- hexagonal La₂O₃, substitutional manganese on the lanthanum site (Mn(La)), charge -1, spin 5/2, about C3v symmetry, nucleus: La with 7 O at 2.33 to 2.79 Å, 3.42 Å from the atom with the most spin, mean of 3 alike: r2SCAN on HSE06 geometries (remark: hardly checked against measurements for such a metal; the isotropic part lacks core polarization) isotropic HFCC for lanthanum-139 1.50 MHz, anisotropic ¹³⁹La hyperfine coupling constant b (A∥ = a + 2b) 0.23 MHz